Simulation summary

[RPBE ΔSCF on r2SCAN+rVV10 geometries] clean Ru(0001) surface, Mo atom (in Cl4Mo; bonded to 4 Cl, and to Ru of the surface) of the adsorbed product of the step MoCl5 → MoCl4* + Cl*, at a coverage of 0.99/nm² (remark: not checked against measurements; the product may have lower forms; about the mean of a spin-split line; less sure for a transition metal in a compound): core-level Mo 3d5/2 binding-energy shift (relative to Mo bonded to 6 C in gaseous hexacarbonylmolybdenum, after adding the adsorbate-free surface's work function) = -1.73 eV